First-principles data

bare (111)-oriented copper surface, ordered monolayer of the thiol C11H24OS (R-SH → RS* + ½ H2, R = 11-hydroxyundecyl), packing density 5.21 molecules/nm², 2 per supercell
functional: optB88-vdW on rev-vdW-DF2 geometries
remark: not checked against measurements; noisy by about 0.05 eV
work function of the bare surface: 5.09 eV

bare (110)-oriented molybdenum surface, ordered monolayer of the carboxylic acid C7H6O2 (R-COOH → RCOO* + ½ H2, R = phenyl), packing density 3.58 molecules/nm², 1 per supercell
functional: BEEF-vdW on rev-vdW-DF2 geometries
remark: not checked against measurements
work function of the bare surface: 4.79 eV

bare (111)-oriented gold surface, ordered monolayer of the thiol C12H26S (R-SH → RS* + ½ H2, R = dodecyl), packing density 3.92 molecules/nm², 2 per supercell
functional: BEEF-vdW on rev-vdW-DF2 geometries
remark: not checked against measurements; without the herringbone reconstruction
work function of the bare surface: 5.39 eV

bare (110)-oriented tungsten surface, ordered monolayer of the phosphonic acid C6H7O3P (R-PO(OH)2 → RPO3* + H2, R = phenyl), packing density 3.54 molecules/nm², 1 per supercell
functional: optB88-vdW on rev-vdW-DF2 geometries
remark: not checked against measurements; noisy by about 0.05 eV
work function of the bare surface: 5.06 eV

bare Ag(111), ordered monolayer of the thiol C4H10S (R-SH → RS* + ½ H2, R = butyl), 3.97 molecules per nm², 2 per cell
functional: rev-vdW-DF2
remark: not checked against measurements
work function of the bare surface: 4.80 eV